Formula; Case; Theory; Remark; Quadrupole coupling C_Q of ⁶⁷Zn [MHz]; Field-gradient asymmetry η
amorphous InGaZnO4 with a low mass density of 5.24 g cm⁻³; "Zn atom (neighbours O at 1.85, 1.92, 2.02 and 2.19 Å; nearest metal Zn at 2.76 Å; 2.3 Å from the defect) at an O vacancy (charge +2; the missing O was bonded to 2 In and 2 Zn; nearest metals In at 2.0 Å, Zn at 2.2 Å, Zn at 2.3 Å, Ga at 3.4 Å and Ga at 3.8 Å)"; HSE06 on r2SCAN geometries; "such values missed their lab check; a learned potential made the glass; includes a lasting rearrangement of the glass; the sign means little, as η is near 1"; -33.0; 0.88